Computed values

r2SCAN run on SrSi2 in P6/mmm finished: density = 3.50 g/cc, formation energy with respect to competing phases = 65 meV per atom, cohesion energy = 4.07 eV per atom, density of states at the Fermi energy = 0.58 per eV per atom; vs lab value: SrSi2 (phase not stated): density 3.35 g/cm³ (cubic)
PBE run on Al2MgGe2 in P-3m1 finished: density = 3.69 g/cc, formation energy with respect to competing phases = -3 meV per atom, cohesion energy = 3.25 eV per atom, density of states at the Fermi energy = 0.21 per eV per atom
r2SCAN+rVV10 run on Ba2ZnGe3 in P6/mmm finished: density = 5.73 g/cc, cohesion energy = 3.67 eV per atom, density of states at the Fermi energy = 0.38 per eV per atom
r2SCAN run on PbLiF3 in R3c finished: density = 7.34 g/cc, formation energy with respect to competing phases = 10 meV per atom, cohesion energy = 4.20 eV per atom
r2SCAN+rVV10 run on HgBaSe2 in C2/m finished: density = 6.27 g/cc, formation energy with respect to competing phases = 115 meV per atom, cohesion energy = 3.34 eV per atom
r2SCAN+rVV10 run on Tl3PbF5 in I4 finished: density = 8.07 g/cc, formation energy with respect to competing phases = 96 meV per atom, cohesion energy = 3.65 eV per atom
r2SCAN run on AuNa3S2 in R-3c finished: density = 3.95 g/cc, cohesion energy = 3.16 eV per atom
r2SCAN+rVV10 run on Tl4CdI6 in P4/mnc finished: density = 6.99 g/cc, formation energy with respect to competing phases = -13 meV per atom, cohesion energy = 2.51 eV per atom
PBEsol run on RbAgCdTe2 in I-4m2 finished: density = 6.02 g/cc
r2SCAN run on Rh8Ca3B6 in Fmmm finished: density = 7.36 g/cc, formation energy with respect to competing phases = -4 meV per atom, cohesion energy = 5.81 eV per atom, density of states at the Fermi energy = 0.27 per eV per atom
r2SCAN run on monoclinic SiAs finished: density = 3.54 g/cc, formation energy with respect to competing phases = -39 meV per atom, cohesion energy = 3.89 eV per atom; vs lab value: density 3.76 g/cm³
r2SCAN+D4 run on Hg3O2Cl2 in P21/c finished: density = 8.53 g/cc, formation energy with respect to competing phases = 6 meV per atom; vs lab value: density 8.53 g/cm³ (monoclinic, black form)
r2SCAN run on BeLu2O4 in P21/m finished: density = 8.12 g/cc, cohesion energy = 6.95 eV per atom
r2SCAN run on Sn4RhLi in I4/mcm finished: density = 7.73 g/cc, formation energy with respect to competing phases = -9 meV per atom, cohesion energy = 3.67 eV per atom, density of states at the Fermi energy = 0.21 per eV per atom
r2SCAN+rVV10 run on WOsCsO6 in Imma finished: density = 7.47 g/cc, formation energy with respect to competing phases = -13 meV per atom, cohesion energy = 5.82 eV per atom
r2SCAN+U run on elpasolite FeNaK2F6 finished: density = 3.16 g/cc
r2SCAN+rVV10 run on MgSO4 in R-3 finished: density = 2.93 g/cc, formation energy with respect to competing phases = 173 meV per atom, cohesion energy = 4.72 eV per atom; vs lab value: MgSO4 (phase not stated): density 2.96 g/cm³, cohesive energy 2708.1 kJ/mol (298 K)
r2SCAN+rVV10 run on AgSbS2 in P2/c finished: density = 4.99 g/cc, formation energy with respect to competing phases = 90 meV per atom, cohesion energy = 3.20 eV per atom; vs lab value: AgSbS2 (miargyrite, C2/c): density 5.29 g/cm³ (calculated from X-ray cell)
r2SCAN+rVV10 run on Be2HCl3 in Cmcm finished: density = 1.67 g/cc, formation energy with respect to competing phases = 40 meV per atom, cohesion energy = 3.60 eV per atom
r2SCAN run on GdReB2 in Pnma finished: density = 11.82 g/cc, cohesion energy = 6.49 eV per atom, density of states at the Fermi energy = 0.14 per eV per atom
r2SCAN run on CaLu2HfO6 in Pmc21, no spin finished: density = 9.38 g/cc, cohesion energy = 7.02 eV per atom
r2SCAN run on NbVMoO8 in P1 finished: density = 4.11 g/cc, formation energy with respect to competing phases = 47 meV per atom, cohesion energy = 6.02 eV per atom
PBE run on tetragonal Ta5Si3 finished: density = 12.81 g/cc, formation energy with respect to competing phases = -57 meV per atom, cohesion energy = 7.41 eV per atom, density of states at the Fermi energy = 0.37 per eV per atom; vs lab value: density 13.06 g/cm³ (X-ray)
r2SCAN+U+rVV10 run on CoNiTl2Cl6 in Pmc21 finished: density = 5.20 g/cc, formation energy with respect to competing phases = 3 meV per atom